Simulation summary

- ordered Sn<sub>0.5</sub>Ge<sub>0.125</sub>Si<sub>0.375</sub> (space group #8): DFT-r2SCAN density of states within about 0.2 eV of the Fermi level 0.032 states/eV per atom